First-principles data

wollastonite (CaSiO3) (P-1) / DFT (r2SCAN) / density: 2.91 g/cm³ / signed distance to the hull of all other phases (positive above): -28 meV atom⁻¹ / atomization energy per atom: 6.33 eV per atom; vs measured: density 2.9 g/cm³ (wollastonite (β))
Ca3ZnZr4(AsO4)8 (I-42m, #121) / B3LYP / density: 4.63 g/cm³ / signed distance to the hull of all other phases (positive above): 51 meV atom⁻¹
tantalum molybdenum arsenide (Ta4MoAs4) (I4/m, #87) / DFT-PBEsol / density: 11.62 g/cm³ / signed distance to the hull of all other phases (positive above): 3 meV atom⁻¹ / DOS at E_F: 0.37 per eV per atom
Sc6SeS3 (P21/m, #11) / DFT (r2SCAN) / density: 3.76 g/cm³ / signed distance to the hull of all other phases (positive above): 65 meV atom⁻¹ / atomization energy per atom: 5.15 eV per atom / DOS at E_F: 0.47 per eV per atom
Ca3Pd2 (R-3) / DFT-PBEsol / density: 4.43 g/cm³ / signed distance to the hull of all other phases (positive above): -14 meV atom⁻¹ / DOS at E_F: 0.39 per eV per atom
Lu6N5 (C2/m) / DFT (r2SCAN) / density: 11.57 g/cm³ / signed distance to the hull of all other phases (positive above): 16 meV atom⁻¹ / atomization energy per atom: 6.40 eV per atom / DOS at E_F: 0.17 per eV per atom
Hf24C8P8H (Pmm2, #25), non-spin-polarized / DFT (r2SCAN) / density: 12.08 g/cm³ / atomization energy per atom: 7.05 eV per atom / DOS at E_F: 0.331 per eV per atom
Ni7InSi16 (Fm-3m) / DFT (r2SCAN) / density: 4.79 g/cm³ / signed distance to the hull of all other phases (positive above): 183 meV atom⁻¹ / atomization energy per atom: 4.69 eV per atom / DOS at E_F: 0.37 per eV per atom
strontium tin selenide (Sr2SnSe4) (Ama2, #40) / r2SCAN+rVV10 / density: 4.81 g/cm³ / signed distance to the hull of all other phases (positive above): 13 meV atom⁻¹ / atomization energy per atom: 4.14 eV per atom
CsSbF6 (R-3, #148) / r2SCAN+rVV10 / density: 4.46 g/cm³ / signed distance to the hull of all other phases (positive above): -98 meV atom⁻¹ / atomization energy per atom: 3.95 eV per atom
PbSb2Te4 (R-3m, #166) / r2SCAN+rVV10 / density: 6.83 g/cm³ / atomization energy per atom: 2.87 eV per atom
lithium lutetium chloride (LiLuCl4) (P2/c, #13) / DFT (r2SCAN) / density: 3.72 g/cm³ / signed distance to the hull of all other phases (positive above): 12 meV atom⁻¹ / atomization energy per atom: 4.24 eV per atom
bismuth palladium sulfide (BiPdS) (P213, #198) / DFT (r2SCAN) / density: 9.03 g/cm³ / signed distance to the hull of all other phases (positive above): -5 meV atom⁻¹ / atomization energy per atom: 3.51 eV per atom / DOS at E_F: 0.34 per eV per atom
La-Rh-Ir compound La3RhIr (C2/m, #12) / DFT (r2SCAN) / density: 7.88 g/cm³ / signed distance to the hull of all other phases (positive above): 21 meV atom⁻¹ / atomization energy per atom: 5.59 eV per atom / DOS at E_F: 0.62 per eV per atom
rock-salt TiN (Fm-3m, #225) / DFT (r2SCAN) / density: 5.42 g/cm³ / atomization energy per atom: 6.67 eV per atom / DOS at E_F: 0.407 per eV per atom; vs measured: density 5.43 g/cm³ (theoretical density), cohesive energy 6.7 eV per atom (rock-salt)
NbPSe (Immm, #71) / DFT (r2SCAN) / density: 6.38 g/cm³ / signed distance to the hull of all other phases (positive above): 57 meV atom⁻¹ / atomization energy per atom: 4.95 eV per atom / DOS at E_F: 0.35 per eV per atom